First-principles data

## LuCu2Si2 in I4/mmm
DFT-r2SCAN results
volume: 15 Å³/atom